* Ag₃Bi₃GaSc (space group Cm, #8): r2SCAN+rVV10 energy of formation -0.17 eV per atom
* MnO₃V (space group Cc, #9): r2SCAN+U energy of formation -2.28 eV per atom
* Y2TiN2 (space group Pnma): DFT (r2SCAN) energy of formation -1.53 eV per atom
* AgMg₃Sb₃ (space group P4/nmm, #129): r2SCAN+rVV10 energy of formation -0.19 eV per atom
* CrITe (space group P3m1, #156): r2SCAN+rVV10 energy of formation -0.54 eV per atom
* B₂Fe₅S (space group I4/mcm, #140): DFT (r2SCAN) energy of formation -0.15 eV per atom
* CoHfO₆Pd₂ (space group C2/m, #12): r2SCAN+U energy of formation -1.69 eV per atom
* GeO₂Zn (space group Pna2₁, #33): DFT (r2SCAN) energy of formation -1.48 eV per atom
* Mo₂O₅Sr (space group P-1, #2): DFT (r2SCAN) energy of formation -2.46 eV per atom
* Al₄B₂Mo₃ (space group Cmcm, #63): DFT (r2SCAN) energy of formation -0.28 eV per atom
* CrSn3P4 (space group P-3): r2SCAN+rVV10 energy of formation -0.12 eV per atom
* Ca₃O₅Zr (space group C2/m, #12): DFT (r2SCAN) energy of formation -3.36 eV per atom